Q: What does r2SCAN meta-GGA give for Bi2Mg4O9 (P-3c1) (at a temperature of 300 K)?
A: The percentage ratio of third-order to harmonic forces under classical thermal sampling is 16, the percentage of the inverse lifetime of heat-carrying phonons due to four-phonon collisions is 3 and the off-diagonal contribution to lattice thermal conductivity in percent is 5.

Q: What does r2SCAN+U give for Mg2MnF6 (P-31m) (at a temperature of 300 K)?
A: The percentage ratio of third-order to harmonic forces under classical thermal sampling is 19, the percentage of the inverse lifetime of heat-carrying phonons due to four-phonon collisions is 7 and the off-diagonal contribution to lattice thermal conductivity in percent is 5.

Task: estimate the r2SCAN+rVV10 result for Cs2CdTe2 (Ibam) (at 300 K).
Answer: percentage ratio of third-order to harmonic forces under classical thermal sampling 29, percentage of the inverse lifetime of heat-carrying phonons due to four-phonon collisions 11 and off-diagonal contribution to lattice thermal conductivity in percent 13

Q: What does r2SCAN meta-GGA give for LiAg3O2 (Ibam) (at 300 K)?
A: The percentage ratio of third-order to harmonic forces under classical thermal sampling is 24, the percentage of the inverse lifetime of heat-carrying phonons due to four-phonon collisions is 25 and the off-diagonal contribution to lattice thermal conductivity in percent is 13.

Q: What does r2SCAN meta-GGA give for D8₈ Mn5Si3 (at a temperature of 300 K)?
A: The percentage ratio of third-order to harmonic forces under classical thermal sampling is 14, the percentage of the inverse lifetime of heat-carrying phonons due to four-phonon collisions is 9 and the off-diagonal contribution to lattice thermal conductivity in percent is 4.

Q: What does r2SCAN meta-GGA give for Li3Y(BO3)2 (P2_1/c) (at a temperature of 600 K)?
A: The percentage ratio of third-order to harmonic forces under classical thermal sampling is 20, the percentage of the inverse lifetime of heat-carrying phonons due to four-phonon collisions is 15 and the off-diagonal contribution to lattice thermal conductivity in percent is 40.

Q: What does r2SCAN meta-GGA give for CsIO3 (Pmn2_1) (at a temperature of 300 K)?
A: The percentage ratio of third-order to harmonic forces under classical thermal sampling is 19, the percentage of the inverse lifetime of heat-carrying phonons due to four-phonon collisions is 17 and the off-diagonal contribution to lattice thermal conductivity in percent is 15.

Q: What does r2SCAN+rVV10 give for Mg2Al2S5 (P-3m1) (at a temperature of 300 K)?
A: The percentage ratio of third-order to harmonic forces under classical thermal sampling is 18, the percentage of the inverse lifetime of heat-carrying phonons due to four-phonon collisions is 6 and the off-diagonal contribution to lattice thermal conductivity in percent is 2.

Task: estimate the r2SCAN meta-GGA result for monoclinic Pt3Si (at a temperature of 600 K).
Answer: percentage ratio of third-order to harmonic forces under classical thermal sampling 28, percentage of the inverse lifetime of heat-carrying phonons due to four-phonon collisions 12 and off-diagonal contribution to lattice thermal conductivity in percent 18

Q: What does r2SCAN meta-GGA give for K2Sm2IrO7 (R-3c) (at a temperature of 600 K)?
A: The percentage ratio of third-order to harmonic forces under classical thermal sampling is 23, the percentage of the inverse lifetime of heat-carrying phonons due to four-phonon collisions is 16 and the off-diagonal contribution to lattice thermal conductivity in percent is 26.

Q: What does r2SCAN meta-GGA give for NaInO2 (R-3m) (at a temperature of 300 K)?
A: The percentage ratio of third-order to harmonic forces under classical thermal sampling is 20, the percentage of the inverse lifetime of heat-carrying phonons due to four-phonon collisions is 7 and the off-diagonal contribution to lattice thermal conductivity in percent is 2.

Task: estimate the r2SCAN meta-GGA result for Ca2Zr7O16 (R-3) (at 300 K).
Answer: percentage ratio of third-order to harmonic forces under classical thermal sampling 13, percentage of the inverse lifetime of heat-carrying phonons due to four-phonon collisions 5 and off-diagonal contribution to lattice thermal conductivity in percent 16